We ran r2SCAN+rVV10 on CsSc₁₇Hf₅Se₂₄S₁₂ [P1] and found that its percentage of total facet area from the dominant form in the equilibrium morphology is 25 %.